Within HSE06, monoclinic Cs<sub>2</sub>Rb<sub>3</sub>AgCl<sub>6</sub> [C2/m] is found to have a calculated band-gap energy of 4.69 eV.